r²SCAN+rVV10 gives NaCuThTe3 (No. 63) a band centre from the valence band top (filled shells, Te 5s) of -10.58 eV, an electrons per atom (filled shells, Te 5p) of 4.6 and a band centre from the valence band top (filled shells, Te 5p) of -2.18 eV. r²SCAN gives Sc2CoPd (No. 123) a permittivity at 633 nm (ε1) of -0.09 and a permittivity at 633 nm (ε2) of 11. r²SCAN gives Ca2MgTaO6 (No. 14) an elastic constant (C11) of 228 GPa, an elastic constant (C12) of 88.9 GPa, an elastic constant (C13) of 98.0 GPa, an elastic constant (C22) of 230 GPa, an elastic constant (C23) of 96.8 GPa and an elastic constant (C33) of 212 GPa. r²SCAN gives YScRuAg (No. 99) a formation energy of -0.45 eV per atom. r²SCAN gives PtCuAu2 (No. 99) (remark: metallic, and in good metals electrons carry most of the heat) a bulk over shear modulus of 4.88, a longitudinal sound speed of 3.61 km/s, a transverse sound speed of 1.45 km/s, a mean sound speed of 1.64 km/s, a Debye temperature of 196 K and a minimum lattice thermal conductivity of 0.58 W/(m K). r²SCAN predicts that Nb5S4 (I4/m) has an electrons per atom (filled shells, Nb 4d) of 4.3, a band centre from the Fermi level (filled shells, Nb 4d) of -3.14 eV, an electrons per atom (filled shells, S 3p) of 4.3 and a band centre from the Fermi level (filled shells, S 3p) of -5.70 eV. r²SCAN predicts that SrCaMg2In2 (P-3m1) has a nearest neighbours (Mg–In) of 2.93 Å, a nearest neighbours (Ca–Mg) of 3.34 Å and a nearest neighbours (Sr–In) of 3.66 Å. r²SCAN gives Ta3P (P42/n) a states at the Fermi level per eV per atom of its element (Ta 5d) of 0.58 and a states at the Fermi level per eV per atom of its element (P 3p) of 0.067.